[PBE] Cd4TeSSe2 in P2/m, monoclinic, 2 + 2 superlattice: mean nearest-neighbour (NN) distance of sulfur for a coordination number of 6 = 2.965 Å, mean nearest-neighbour (NN) distance of tellurium for a coordination number of 6 = 2.993 Å
[PBEsol] Li2VSeS in Cmm2, 2 + 2 superlattice: mean nearest-neighbour (NN) distance of sulfur for a coordination number of 6 = 2.414 Å
[PBEsol] ordered TiSe0.5S0.5 in Pmc21, orthorhombic, 1 + 1 superlattice: mean nearest-neighbour (NN) distance of sulfur for a coordination number of 6 = 2.535 Å
[PBE] SnGeSeS in Pm, monoclinic, 1 + 1 superlattice: mean nearest-neighbour (NN) distance of sulfur for a coordination number of 6 = 2.871 Å, mean nearest-neighbour (NN) distance of selenium for a coordination number of 6 = 2.952 Å